Simulation summary

1. Co2 Ge2 Ni5 Ru1 Si6 (P1, triclinic): HISS (remark: doubtful: it includes the strain energy of another functional's geometry) enthalpy of mixing ΔH_mix from the R3 end members CoNi₃GeSi₃ and CoRu₃GeSi₃ 1.402 meV atom⁻¹